Computed values

When a neutral Se_Ag center (site 1 of 2) in MgAg2TeSe4 (#74) (vs. pure elements, 32 atoms/cell) is calculated with PBEsol (remark: doubtful), the ΔE_f is 0.18 eV. When a neutral V_Cs center in Cs2Pt2NiSe4 (#69) (vs. pure elements, 36 atoms/cell) is calculated with r2SCAN, the ΔE_f is 2.90 eV. When a neutral V_O center (site 1 of 3) in InScO3 (#160) (vs. pure elements, 35 atoms/cell) is calculated with PBEsol, the ΔE_f is 6.28 eV. We ran PET-OMAD-S (machine-learned potential) on a neutral V_Ir center (site 1 of 2) in MoIr6Rh (#187) (vs. pure elements, 24 atoms/cell) and found that its ΔE_f is 1.82 eV. When a neutral In_Al center (site 2 of 2) in ScIn2Al2N5 (#8) (vs. pure elements, 30 atoms/cell) is calculated with r2SCAN, the ΔE_f is 2.88 eV. We ran optB88-vdW on a neutral S-on-W antisite (site 2 of 2) in Ta2W2S3Se5 (P3m1) (36-atom cell, from the pure elements) (remark: doubtful: it includes the strain energy of another functional's geometry) and found that its ΔE_f is 4.45 eV. When a neutral V_Mo center (site 3 of 3) in NbMo5 (#12) (Nb-rich environment, 36 atoms per supercell) is calculated with PET-MAD-S 1.6 (machine-learned potential), the ΔE_f is 2.99 eV. When a neutral V_N center (site 5 of 5) in Ga6N5Sb (#6) (vs. pure elements, 24 atoms/cell) is calculated with HSE06 (remark: doubtful: it includes the strain energy of another functional's geometry), the ΔE_f is 1.91 eV. When a neutral Al_Mo center (site 3 of 3) in NbMo3Al2C2 (#156) (vs. pure elements, 32 atoms/cell) is calculated with revTPSS (remark: doubtful: it includes the strain energy of another functional's geometry), the ΔE_f is 0.96 eV. We ran HSE06 on a neutral V_Se center (site 2 of 5) in Cd2Zn3Se5 (#160) (vs. pure elements, 40 atoms/cell) and found that its ΔE_f is 3.92 eV. When a neutral V_Ga center (site 3 of 5) in InGa5N5Sb (#156) (vs. pure elements, 36 atoms/cell) is calculated with HSE06 (remark: doubtful: it includes the strain energy of another functional's geometry), the ΔE_f is 7.50 eV. When a neutral V_Se center (site 1 of 2) in NbWS3Se (#156) (vs. pure elements, 48 atoms/cell) is calculated with PET-OMat-S (machine-learned potential) (remark: doubtful: it includes the strain energy of another functional's geometry), the ΔE_f is 3.03 eV.